DFT results

O interstitial near the amorphous Al2O3/amorphous SiO2 interface (located 3.4 Å inside the amorphous Al2O3 layer from interface 1, coordinated by 1 O + 1 Si at charge +1 and by 2 Si at charge -2) was studied in HISS (remark: one site in one model; a metastable level in HSE06; includes a wider rearrangement of the stack; the defect moves or rebonds away from this site; not converged with the cell's size; an unsure charge correction; its depth differs with its charge; the same calculation in HSE06 missed its lab check), where its defect level (-1/-2) above E_V of a-Al2O3 equals 0.82 eV.